Calculated properties

Task: estimate the PBEsol + transition-state theory with r²SCAN vibrations result for ScSi (scandium monosilicide) (space group Cmcm) (stoichiometric crystal) (remark: the same calculation in r2SCAN missed its lab check on diffusion in compounds; a lower path may exist).
Answer: diffusion activation energy Q of Sc in the c direction at 300 °C (net atomic transport, not tracer) 4.51 eV, log10 D_Sc (cm²/s) at 100 °C, ∥ c, net transport, not tracer -61.3, log10 D_Sc (cm²/s) at 300 °C, ∥ c, net transport, not tracer -40.0 and log10 D_Sc (cm²/s) at 400 °C, ∥ c, net transport, not tracer -34.1